Calculated properties

| Crystal | System | Functional | Remark | O K-edge XAS onset shift vs. the same atom in the defect-free structure [eV] | Shift in the center of gravity of the O K-edge absorption relative to the same atom without the defect [eV] |
|---|---|---|---|---|---|
| low-density a-InGaZnO4 model with ρ = 5.24 g·cm⁻³ | O atom (neighbours Ga at 1.84 Å (which has 4 O), Ga at 1.85 Å (4 O), In at 2.16 Å (5 O); 2.94 Å from the defect) at an O vacancy (charge 0; the missing O was bonded to 2 Ga and 1 Zn; nearest metals Zn at 1.4 Å, Ga at 1.7 Å, Ga at 2.8 Å, Ga at 3.6 Å and In at 3.7 Å) | LAK with a full core hole on r²SCAN geometries | such values missed their lab check; a learned potential made the glass | -0.26 | 0.08 |